tetragonal ZrHfSi2O8 (I-4m2, No. 119)
functional: PBE
ΔE_mix vs. I41/amd HfSiO4 and I41/amd ZrSiO4: 1.077 meV/atom